Simulation summary

AlYO3 (001) (space group Pnma) (terminated by 2 O over O, from the bulk band edges) was studied in r²SCAN, where its electron affinity equals 0.55 eV.
Within HSE, the (010) surface of Ca3Fe4V6O24 (space group P-1) (ending in O over FeO2, from the bulk band edges) is found to have an electron affinity of 4.27 eV.
Sb2AsS2 (10-1) (space group C2/m) (terminated by S over Sb and As, from the bulk band edges) was studied in HSE, where its electron affinity equals 4.49 eV.
Within r²SCAN, the (010) surface of Sr2InNbO6 (space group P21/c) (ending in O over O, from the bulk band edges) is found to have an electron affinity of 2.75 eV.
The (101) surface of La2BiCuS5 (space group Pnma) (ending in half a plane of S over S, from the bulk band edges) was studied in r²SCAN, where its electron affinity equals 4.55 eV.
Within HSE, SrGeO3 (100) (space group P21/c) (terminated by O over Sr, from the bulk band edges) is found to have an electron affinity of 0.82 eV.
Si2BAs (101) (space group I-42d) (terminated by a half-occupied layer of Si over As, from the bulk band edges) was studied in r²SCAN, where its electron affinity equals 4.67 eV.
Within HSE, the (01-12) surface of CaNi4O8 (space group R-3m) (ending in 2 O over CaNi2, from the bulk band edges) is found to have an electron affinity of 4.21 eV.